When Al on Si's site near the interface of SiO2 on the polar faces of Al0.25Ga0.75N (5.7 Å into the amorphous SiO2 from interface 2, the N face, (000-1), of Al0.25Ga0.75N against SiO2, at a site bonded to 4 O) is calculated with DFT-HSE06 (remark: one site in one model; a metastable level; includes a wider rearrangement of the stack; involves a charge at which the stack's own anions bond to each other; not converged with the cell's size; this method missed its lab check; includes rebonding), the ε_vert(+2→+1) − E_VBM(Al₀.₂₅Ga₀.₇₅N) is 2.62 eV, the Franck-Condon shift in the final state of the +2 → +1 charge transition is 1.89 eV and the offset ΔQ of the potential energy minima in the configuration coordinate diagram, +2/+1 is 11.7 amu^½ Å.